{"compound": "bismuth telluride (Bi2Te3)", "space_group": "#160", "method": "HSE06+D3", "magnetic moment [μ_B/atom]": 0.0}
{"compound": "CHgNS", "space_group": "#12", "method": "r2SCAN+D4", "magnetic moment [μ_B/atom]": 0.0}
{"compound": "S4ScTa", "space_group": "#10", "method": "optB86b-vdW", "magnetic moment [μ_B/atom]": 0.0}
{"compound": "SiS2", "space_group": "R3", "method": "r2SCAN meta-GGA", "magnetic moment [μ_B/atom]": 0.0}
{"compound": "O6SbSiY", "space_group": "#149", "method": "HSE06 hybrid DFT", "magnetic moment [μ_B/atom]": 0.0}
{"compound": "CuMo3Te4", "space_group": "P-1", "method": "r2SCAN meta-GGA", "magnetic moment [μ_B/atom]": 0.0}
{"compound": "cubic potassium hexafluoroantimonate", "method": "r2SCAN+rVV10", "magnetic moment [μ_B/atom]": 0.0}
{"compound": "AgNa2NbSe4", "space_group": "#5", "method": "r2SCAN+rVV10", "magnetic moment [μ_B/atom]": 0.0}
{"compound": "C2Mg2Th", "space_group": "#164", "method": "r2SCAN+rVV10", "magnetic moment [μ_B/atom]": 0.0}
{"compound": "zinc antimonate (ZnSb2O6)", "space_group": "#162", "method": "HSE06 hybrid DFT", "magnetic moment [μ_B/atom]": 0.0}
{"compound": "Ba2NiO5Ti", "space_group": "#194", "method": "r2SCAN+rVV10", "magnetic moment [μ_B/atom]": 0.0}
{"compound": "thallium antimony sulfide (TlSbS2)", "space_group": "#6", "method": "rev-vdW-DF2", "magnetic moment [μ_B/atom]": 0.0}
{"compound": "Se3Zr2", "space_group": "#166", "method": "r2SCAN+D4", "magnetic moment [μ_B/atom]": 0.0}
{"compound": "F4Li2Pb", "space_group": "#121", "method": "r2SCAN meta-GGA", "magnetic moment [μ_B/atom]": 0.0}
{"compound": "LuAlO3", "space_group": "R3c", "method": "r2SCAN meta-GGA", "magnetic moment [μ_B/atom]": 0.0}
{"compound": "Au2Cl3Cs4Rb", "space_group": "#10", "method": "r2SCAN+rVV10", "magnetic moment [μ_B/atom]": 0.0}
{"compound": "LuN2Ta", "space_group": "#160", "method": "r2SCAN meta-GGA", "magnetic moment [μ_B/atom]": 0.0}
{"compound": "LuTe2", "space_group": "P4/nmm", "method": "r2SCAN+rVV10", "magnetic moment [μ_B/atom]": 0.0}
{"compound": "AsCuSe4Zn", "space_group": "#82", "method": "r2SCAN+rVV10", "magnetic moment [μ_B/atom]": 0.0}
{"compound": "Mg2PdSb", "space_group": "#225", "method": "DFT (PBEsol)", "magnetic moment [μ_B/atom]": 0.0}
{"compound": "CaCo2Y3", "space_group": "#156", "method": "r2SCAN meta-GGA", "magnetic moment [μ_B/atom]": 0.0}
{"compound": "HgLi3N", "space_group": "#221", "method": "r2SCAN+rVV10", "magnetic moment [μ_B/atom]": 0.0}
{"compound": "AlAuLi", "space_group": "#194", "method": "r2SCAN meta-GGA", "magnetic moment [μ_B/atom]": 0.0}
{"compound": "lutetium chloride (LuCl3)", "space_group": "#225", "method": "r2SCAN+rVV10", "magnetic moment [μ_B/atom]": 0.0}
{"compound": "Nb2ReTi", "space_group": "#225", "method": "r2SCAN meta-GGA", "magnetic moment [μ_B/atom]": 0.0}
{"compound": "dibarium silicide (Ba2Si)", "space_group": "#225", "method": "HSE06 hybrid DFT", "magnetic moment [μ_B/atom]": 0.0}
{"compound": "AsMg4O14V3", "space_group": "#8", "method": "r2SCAN meta-GGA", "magnetic moment [μ_B/atom]": 0.0}
{"compound": "BaC4HgN4S4", "space_group": "#82", "method": "r2SCAN meta-GGA", "magnetic moment [μ_B/atom]": 0.0}
{"compound": "AuCsSe", "space_group": "#194", "method": "r2SCAN+rVV10", "magnetic moment [μ_B/atom]": 0.0}
{"compound": "Al4As3Ge7Si2", "space_group": "#115", "method": "DFT (PBEsol)", "magnetic moment [μ_B/atom]": 0.0}
{"compound": "La2Rh5B4", "space_group": "Fmmm", "method": "r2SCAN meta-GGA", "magnetic moment [μ_B/atom]": 0.0}
{"compound": "YZn12", "space_group": "#139", "method": "r2SCAN+rVV10", "magnetic moment [μ_B/atom]": 0.0}